{"formula": "tantalum carbide", "sg": "P6_3/mmc", "case": "(10-11)-oriented surface", "xc": "DFT (r2SCAN)", "surface energy per unit area [J/m²]": 2.99, "experiment": "TaC (phase not stated): mean surface energy 1.29 J/m² (1373 K)"}
{"formula": "Ni2CaSi2", "sg": "I4/mmm", "case": "(001)-oriented surface, no spin", "xc": "DFT (r2SCAN)", "surface energy per unit area [J/m²]": 1.41}
{"formula": "silver antimony sulfide", "sg": "R-3", "case": "(31-42)-oriented surface", "xc": "r2SCAN+rVV10", "surface energy per unit area [J/m²]": 0.44}
{"formula": "W4Ni3S8Br6", "sg": "P312", "case": "(2-1-14)-oriented surface", "xc": "r2SCAN+rVV10", "surface energy per unit area [J/m²]": 0.85}
{"formula": "ordered Ta1.5Nb1.5VIr4Ge4", "sg": "P-4", "case": "(110)-oriented surface", "xc": "DFT (r2SCAN)", "surface energy per unit area [J/m²]": 2.61}
{"formula": "ScTi2Ru3", "sg": "P4/mmm", "case": "(110) surface", "xc": "DFT (PBEsol)", "surface energy per unit area [J/m²]": 2.61}
{"formula": "ReSnO3", "sg": "R-3", "case": "(0001)-oriented surface", "xc": "r2SCAN+rVV10", "surface energy per unit area [J/m²]": 0.16}
{"formula": "PtPdAg2S4", "sg": "Pbam", "case": "(010)-oriented surface", "xc": "DFT (r2SCAN)", "surface energy per unit area [J/m²]": 0.65}
{"formula": "GaCsSBr2", "sg": "C2/m", "case": "(20-1)-oriented surface", "xc": "DFT (r2SCAN)", "surface energy per unit area [J/m²]": 0.06}
{"formula": "normal spinel magnesium orthostannate", "case": "(331)-oriented surface", "xc": "DFT (r2SCAN)", "surface energy per unit area [J/m²]": 1.74}
{"formula": "nickel dioxide", "sg": "Fd-3m", "case": "(210)-oriented surface, no spin", "xc": "r2SCAN+U", "surface energy per unit area [J/m²]": 1.87}
{"formula": "PbBiO2I", "sg": "Cmcm", "case": "(130) surface", "xc": "DFT (r2SCAN)", "surface energy per unit area [J/m²]": 0.31}
{"formula": "ZnPd3Ca2", "sg": "R-3m", "case": "(01-15)-oriented surface", "xc": "DFT (r2SCAN)", "surface energy per unit area [J/m²]": 1.10}
{"formula": "ordered Sn0.75Ge0.25O2", "sg": "Cmmm", "case": "(010)-oriented surface", "xc": "DFT (r2SCAN)", "surface energy per unit area [J/m²]": 1.26}
{"formula": "Ba2MgIrO6", "sg": "Fm-3m", "case": "(110) surface", "xc": "DFT (r2SCAN)", "surface energy per unit area [J/m²]": 1.19}
{"formula": "WYLa2O3N3", "sg": "P2_1", "case": "(111)-oriented surface", "xc": "DFT (r2SCAN)", "surface energy per unit area [J/m²]": 1.18}
{"formula": "GaAl3N4", "sg": "Pmn21", "case": "(100) surface", "xc": "DFT (r2SCAN)", "surface energy per unit area [J/m²]": 2.38}
{"formula": "S10As8O12", "sg": "Cm", "case": "(010)-oriented surface", "xc": "r2SCAN+rVV10", "surface energy per unit area [J/m²]": 0.13}
{"formula": "Sn3TeSe2", "sg": "Pnma", "case": "(001)-oriented surface", "xc": "r2SCAN+rVV10", "surface energy per unit area [J/m²]": 0.33}
{"formula": "K3TeSeSCl", "sg": "Pm", "case": "(010)-oriented surface", "xc": "r2SCAN+rVV10", "surface energy per unit area [J/m²]": 0.32}
{"formula": "WMo2Tc", "sg": "Fm-3m", "case": "(211) surface", "xc": "DFT (r2SCAN)", "surface energy per unit area [J/m²]": 3.07}
{"formula": "SbAsSe3", "sg": "R3m", "case": "(01-18)-oriented surface", "xc": "r2SCAN+rVV10", "surface energy per unit area [J/m²]": 0.28}
{"formula": "ZnGa2SiN4", "sg": "I-42m", "case": "(110) surface", "xc": "DFT (r2SCAN)", "surface energy per unit area [J/m²]": 2.16}
{"formula": "Ca6Ta7N14", "sg": "R-3", "case": "(2-1-13) surface", "xc": "DFT (r2SCAN)", "surface energy per unit area [J/m²]": 1.24}